{"formula": "Cu5Fe", "sg": "Cmmm", "xc": "HSE06", "atomic volume [Å³ per atom]": 12.4}